compound	symmetry	system	method	remark	result
baddeleyite-type HfO2	-	Mg-Sn pair (Mg_Hf–Sn_Hf), charge -2, atom: Mg with 7 O at 2.01 to 2.51 Å, part of the defect	HSE06 ΔSCF on r2SCAN geometries	such values missed their lab check, which had only other elements; the frozen core may make Mg's shifts 10 to 20% too large	Mg 2p XPS chemical shift vs. Mg on the Hf site (q = -2) 0.02 eV
CoH(PF3)4* → CoH(PF3)3* + PF3* on Co-precovered, Si-terminated CoSi2(111) (6.1 Co/nm²)	-	slab area 1.49 × 10⁻¹⁴ cm² per cell	r2SCAN+rVV10//rev-vdW-DF2	the same calculation in rev-vdW-DF2 missed its lab check on clean surfaces' barriers; may include the slab's own magnetism; the program warned about an electronic state; no saddle, as the path falls straight to the products; further bonds break past the saddle; the top lies below the separated reactants or products	apparent activation energy along the proposed path, relative to the reactant in the gas phase -1.24 eV
heavily doped InGaZnO4 (R3m) in which 1.4×10²¹ tellurium atoms per cm³ replace 11.1% of the indium atoms	-	Ga and Zn in separate layers, periodic neutral dopants, undoped r2SCAN lattice, site symmetry m	r2SCAN	not checked against measurements; the cell's shape limits the site symmetry; another form is close in energy, and other methods may prefer it	mean nearest-neighbour distance of tellurium 2.192 angstrom; d_min(Te–NN) 2.068 angstrom; largest first-shell Te–neighbor separation 2.317 angstrom; Te off-centering distance 0.03 angstrom; average distance from the original host atom to its nearest neighbors before substitution 2.188 angstrom
hexagonal BN	-	Be-C pair (Be_B–C_B), at the experimental lattice parameters, charge state 0	r2SCAN	such values missed their lab check	initial-state chemical shift of the nitrogen 1s binding energy for one atom 0.7 Å from the centre of the defect, referenced to the perfect lattice 0.48 eV; initial-state chemical shift of the nitrogen 1s binding energy for one atom 1.9 Å from the centre of the defect, referenced to the perfect lattice 1.56 eV; initial-state chemical shift of the nitrogen 1s binding energy for one atom 2.0 Å from the centre of the defect, referenced to the perfect lattice -1.47 eV; initial-state chemical shift of the nitrogen 1s binding energy for one atom 2.6 Å from the centre of the defect, referenced to the perfect lattice 1.66 eV; initial-state chemical shift of the nitrogen 1s binding energy for one atom 2.7 Å from the centre of the defect, referenced to the perfect lattice -1.64 eV; initial-state chemical shift of the nitrogen 1s binding energy for one atom 3.1 Å from the centre of the defect, referenced to the perfect lattice 0.01 eV
cubic BP	-	Au-on-B substitution	G0W0@r2SCAN + r2SCAN relaxation energies	spin-orbit coupling matters here, and is left out; less sure for a partly filled d or f shell; not converged with the cell's size; not checked against measurements	E(0/+1) - E_VBM 0.69 eV; E(−1/0) - E_VBM 1.27 eV
clean (111) surface of Cu2O	-	C atom (in C2H5Zn; bonded to 2 H, C and Zn) of reacted ZnEt2 (split into C2H5Zn (on Cu and O) and C2H5O (with O from the slab, with no bond to the surface)), adsorption density 0.81 nm⁻²	r2SCAN+rVV10	another termination may be more stable; the surface is metastable, as it has a lower form; includes a rearrangement of the slab; other products may be lower	d_C-H 1.09 angstrom; internuclear distance of the carbon-carbon bond 1.53 angstrom; d_C-Zn 1.95 angstrom; vertical distance above the highest heavy atom of the adsorbate-free surface 2.4 angstrom
bare Ru(0001) surface	-	ordered monolayer of the thiol C6HF5S (R-SH → RS* + ½ H2, R = pentafluorophenyl), grafting density 2.65 molecules/nm², 1 per simulation cell	rev-vdW-DF2	not checked against measurements	substrate work function before coating 5.34 eV
wurtzite AlN	P63mc	Tc on Al's site, charge -2, spin 2, about Cs symmetry, nucleus: Al with 4 N at 1.87 to 1.90 Å, 5.09 Å from the atom with the most spin, mean of 2 alike	HSE06	the sign means little, as η is near 1	quadrupole coupling constant CQ(²⁷Al) -2.12 MHz; asymmetry of the EFG tensor 0.98
amorphous In-Zn-O with In:Zn = 1:5	-	O atom (bonded to 4 Zn; 3.28 Å from the defect) at an O vacancy holding one H (charge +1; as H on metal; the missing O was bonded to 1 In and 3 Zn; nearest metals Zn at 2.0 Å, Zn at 2.2 Å, In at 2.6 Å, Zn at 2.7 Å and Zn at 3.2 Å)	LAK on r2SCAN geometries	such values missed their lab check; a learned potential made the glass	¹⁷O quadrupole coupling constant (C_Q) 3.56 MHz
wurtzite ZnO	P63mc	Ag-vacancy pair (Ag_Zn–V_O), charge +2, spin 1/2, about Cs symmetry, nucleus: Ag with 3 O at 2.04 to 2.13 Å, part of the defect and with the most spin	PBEsol on HSE06 geometries	transition-metal guests' couplings missed their lab check; the orbital term is left out, and may be large	¹⁰⁷Ag isotropic hyperfine parameter A_iso 5.58 MHz; (A∥ − A_iso)/2 for ¹⁰⁷Ag 20.2 MHz
H3O⁺-mediated hydrolytic cleavage of the Si–Si bond in the silicon model cluster SiH(SiH3)F-SiH3 in aqueous acid	-	1 M etchant, 3 more waters treated explicitly, associative channel	r2SCAN-D4/SMD//B3LYP-D4	this method missed its lab check; the change with temperature is unreliable; probably too high, as the hydronium must stay beside the bond	per-bond log10 TST rate (rate in s⁻¹) for 1 M etchant at T = 80 °C -11.1; per-bond log10 TST rate (rate in s⁻¹) for 1 M etchant at T = 160 °C -8.6
amorphous Ga-Zn-O with Ga:Zn = 1:1	-	Zn atom (bonded to 4 O; 3.28 Å from the defect) at an O vacancy (charge 0; the missing O was bonded to 1 Ga and 3 Zn; nearest metals Zn at 1.6 Å, Ga at 1.6 Å, Zn at 1.8 Å, Ga at 3.0 Å and Zn at 3.0 Å)	r2SCAN	not checked against measurements; a learned potential made the glass; with the core hole its sign may differ	initial-state Zn 1s core-level shift (CLS) from the mean Zn binding energy in the defect-free film -0.40 eV; Zn 1s binding energy shift in the initial-state approximation, relative to the same atom without the defect -0.06 eV
MFM capacitor at V = 0 (film: Pca21 Hf0.5Zr0.5O2 (001), both electrodes: TiN (111) with Ti termination)	-	8 cation planes thick, ordered alloy, rock-salt TiN strained to fit the film, abrupt single-domain model, polarization counted from cubic fluorite, with Y in place of all the outermost cations and 1/2 O removed for each outermost cation at its top interface, polarized toward the top interface	RPBE on r2SCAN+rVV10 geometries	the same calculation in HSE06 missed its lab check	n-type Schottky barrier with polarisation pointing away from the interface 0.72 eV; conduction-band offset from the electrode Fermi level (P toward the interface) 0.47 eV; p-type Schottky barrier with polarisation pointing away from the interface 3.42 eV; EF − EV at the interface that the polarisation points towards 3.67 eV
monoclinic ZrO2	-	Mo-on-Zr substitution, charge 0, spin 1, about C1 symmetry, nucleus: O with 1 Mo at 2.16 Å and 3 Zr at 2.16 to 2.27 Å, 2.16 Å from the atom with the most spin	PBEsol on HSE06 geometries	-	isotropic part of the ¹⁷O hyperfine tensor 0.75 MHz; ¹⁷O dipolar hyperfine coupling T (A∥ = a_iso + 2T) 2.03 MHz; quadrupolar coupling constant χ of oxygen-17 -1.88 MHz; site spin magnetisation (Voronoi-cell integration) 0.054 electrons
amorphous In-Ga-O with In:Ga = 3:1	-	O atom (neighbours In at 2.05 Å (which has 4 O), In at 2.12 Å (6 O), In at 2.15 Å (6 O); 2.65 Å from the defect) at interstitial H (charge -1; as H on metal; nearest metals In at 2.0 Å, In at 2.1 Å, In at 2.1 Å, In at 2.4 Å and In at 4.0 Å)	r2SCAN	not checked against measurements; a learned potential made the glass; usually not the lowest form at this charge; without the cell's charged background, about 0.2 eV higher per unit of positive charge; with the core hole its sign may differ	initial-state O 1s core-level shift (CLS) from the mean O binding energy in the defect-free film 0.04 eV; O 1s binding energy shift in the initial-state approximation, relative to the same atom without the defect -0.32 eV
cubic Y2O3	Ia-3	Pd interstitial migration, path: the lowest for long-range travel, charge +2	HSE06	a change of spin could lower the barrier; the supercell may bias an open shell's anisotropy; not checked against measurements	lowest principal value of the elastic dipole difference, saddle point minus orientation-averaged ground state (positive = expansive) -4.6 eV; intermediate principal value of the saddle-point elastic dipole tensor relative to the orientation-averaged ground state (positive = expansive) 6.7 eV; highest principal value of the activation elastic dipole tensor (saddle point minus orientation-averaged ground state, positive for expansion) 9.2 eV
zinc blende GaP	-	Hg-on-Ga substitution, charge 0, spin 1/2, about Cs symmetry, nucleus: P with 3 Ga at 2.33 to 2.34 Å and 1 Hg at 2.54 Å, with the most spin	HSE06	probably depends on the cell's size; sensitive to the k-mesh; the isotropic part lacks core polarization	³¹P principal hyperfine coupling constant (smallest in magnitude) -10.1 MHz; intermediate-magnitude principal value of the ³¹P hyperfine tensor -10.9 MHz; strongest principal phosphorus-31 hyperfine coupling 229 MHz
initially clean asymmetric-dimer Si(100)-p(2×2) with HBr added to a coverage of 0.8 × 10¹⁴ cm⁻²	-	recoil ejection of H from the surface, outward normal impulse on the hydrogen atom, bound to 1 surface silicon atom and recessed 0.63 Å from the highest atom, recoil energy 3.687 eV, one trajectory in a 1.18 nm² cell at 0 K	r2SCAN molecular dynamics	-	E_kin,⊥ of the H atom at 2.14 fs 2.58 eV; E_kin,⊥ of the H atom at 4.96 fs 1.16 eV; E_kin,⊥ of the H atom at 9.22 fs 0.50 eV; E_kin,⊥ of the H atom at 15.28 fs 0.25 eV
amorphous phase of In-Ga-Zn-O with 3:1:2 cation stoichiometry	-	O atom (bonded to 2 In and 1 Zn; 2.77 Å from the defect) at an O vacancy with one H 2.8 Å away (charge -1; as H on metal; the missing O was bonded to 2 In, 1 Ga and 1 Zn; the metals nearest to the vacant site are In at 1.5 Å, In at 2.1 Å, Zn at 2.2 Å, Ga at 2.2 Å and Ga at 3.4 Å)	r2SCAN	not checked against measurements; a learned potential made the glass; metals trap two of the electrons, and in HSE06 such forms are almost never as stable as charge +1; without the cell's charged background, about 0.2 eV higher per unit of positive charge; with the core hole its sign may differ	initial-state O 1s core-level shift (CLS) from the mean O binding energy in the defect-free film -0.52 eV; O 1s binding energy shift in the initial-state approximation, relative to the same atom without the defect 0.13 eV
extra Sc atom in porous organosilicate glass (SiCOH) with two methyl groups to three Si	-	charge state +2, averaged over the lowest-energy site in each cell	r2SCAN	the glass is a bond-switching model	q_Bader(Sc) 1.64 e; total magnetisation 1 μ_B
antipolar orthorhombic (Pbca) Hf0.5Zr0.5O2 with Al on 3.12% of the cation sites and H on 1.56% of the anion sites	-	stress-free, one quasi-random Zr16Hf15AlO63H cell	LDA	not checked against measurements	computed E_gap (counting any defect levels) 3.84 eV
diamond(111) surface with a full monolayer of H, one per top C atom	-	etch step F2(g) → 2 F (near the surface, with no covalent bond to it), with none of the surface's bonds parted, where those two aren't free atoms, but lie 2.0 Å apart as the molecule's anion (the first reaction of F2 near the C-C back bond of (*C)3CH), simulation box with 0.88 nm² in-plane area	HSE06-D3(BJ)//r2SCAN+rVV10	a state is metallic, and so sensitive to the k-mesh; its electronic state is in doubt; its k-points omit Γ, so the gap may be too wide; the gas has taken charge in one state, which semilocal DFT tends to put too low	computed Eg of the thin slab with adsorbed products, surface states included 0.00 eV
N(CH3)2* dissociation into CH3NCH2* and H* on Si-terminated NbSi2(10-12) with 5.9 preadsorbed N atoms per nm²	-	slab area 1.53 × 10⁻¹⁴ cm² per cell	harmonic transition-state theory on r2SCAN+rVV10//rev-vdW-DF2	the same calculation in rev-vdW-DF2 missed its lab check on clean surfaces' barriers; the surface itself rearranges; the layer has a lower arrangement that the search missed; the barrier may be too low, as DFT didn't follow the whole path	log10(kf/s⁻¹) at 200 °C -0.6; log10(kf/s⁻¹) at 300 °C 1.9; log10(kf/s⁻¹) at 400 °C 3.6
amorphous Ga-Zn-O with Ga:Zn = 1:5	-	Zn atom (bonded to 4 O at 1.91 to 2.00 Å), quenched structure 3, no defects	LAK on r2SCAN geometries	such values missed their lab check; a learned potential made the glass	⁶⁷Zn quadrupole coupling constant (C_Q) 24.3 MHz
monoclinic Al7BN8	Cm	Pt-on-B substitution, ordered alloy	HSE06	-	emission FWHM at 300 K for electron capture in charge state 0 0.58 eV
amorphous In-Zn-O with In:Zn = 5:1	-	In atom (bonded to 6 O at 2.10 to 2.22 Å), quenched structure 3, no defects	LAK on r2SCAN geometries	such values missed their lab check, which had only other elements; a learned potential made the glass	¹¹⁵In quadrupolar coupling constant C_Q -146 MHz
one adsorbed Zr atom on an Mo(211) substrate	-	-	r2SCAN+rVV10	the slab's magnetism may be an artefact	nearest Mo neighbor distance at the minimum-energy binding site 2.69 angstrom; Δz from the clean surface's topmost atom, at the most stable binding site 1.36 angstrom; Bader charge at the preferred adsorption site 0.83 e; absolute Hirshfeld spin moment of the adatom at its most stable site 0.01 μ_B
low-cristobalite SiO2(101) (single-silanol coverage: 4.9 nm⁻²)	-	band of the O-H stretch of hydrogen-bonded OH bonded to Si (one mode per cell) at the reacting site before the step O-HfCl3* + glycol → O-HfCl2(OCH2CH2OH)* + HCl (earlier: HfCl4 binds at O-H and loses Cl as HCl), computational cell 1.6 nm² in area	rev-vdW-DF2	such values missed their lab check in r2SCAN+rVV10	vibrational frequency in the harmonic approximation 3487 cm^-1
ZrSiO4	I41/amd	Au on Zr's site	DD-RSH-CAM	a further charge may be stable	lowest charge state that is stable -3 e
Ga-site-doped GaAs (F-43m) with 3.4×10²⁰ Sc atoms per cm³ (1.56% of that sublattice)	-	without spin-orbit coupling, periodic arrangement of neutral dopant atoms, undoped bulk r2SCAN cell dimensions	r2SCAN	not checked against measurements	energy of the L-point electron valley measured from the conduction-band edge, without doping 0.410 eV; L-valley energy shift with respect to the CB edge due to doping -0.012 eV
molybdenite (MoS2)	P63/mmc	Cl-Nb pair (Cl_S–Nb_Mo), 2H polytype, experimental lattice constants, charge state 0	r2SCAN	such values missed their lab check, which had only other elements	initial-state chemical shift of the sulfur 2p binding energy for one atom 2.5 Å from the centre of the defect, referenced to the perfect lattice -0.22 eV; initial-state chemical shift of the S 2p binding energy with respect to the defect-free host, averaged over 2 atoms located 2.6 Å from the center of the defect -0.28 eV; initial-state chemical shift of the Mo 3d binding energy with respect to the defect-free host, averaged over 2 atoms located 2.6 Å from the center of the defect 0.14 eV; initial-state S 2p core-level binding energy shift relative to the pristine crystal, averaged over 2 atoms at 3.4 Å from the defect center (lower value of 2 inequivalent site types at that distance) -0.27 eV; initial-state S 2p core-level binding energy shift relative to the pristine crystal for an atom 3.4 Å from the defect center (higher value of 2 inequivalent site types at that distance) 0.04 eV; initial-state chemical shift of the Mo 3d binding energy with respect to the defect-free host, averaged over 2 atoms located 3.4 Å from the center of the defect -0.08 eV
initially bare rutile GeO2(110), after replacing 0.9 O per nm² by 2 F each	-	1.07 nm² cell	r2SCAN+rVV10	sensitive to the slab's thickness	⟨q_Bader⟩ before modification, surface Ge sites taking up 1 added F 2.54 e; mean atoms-in-molecules (AIM) Bader charge after the modification for surface Ge having 1 added F in its coordination shell 2.61 e; initial mean bond distance to back-bonded O neighbors, intact bonds, for surface Ge that takes up 1 added F 1.907 angstrom; ⟨d(Ge–O)⟩ of the intact back bonds after modification for surface Ge bonded to 1 of the added F atoms 1.894 angstrom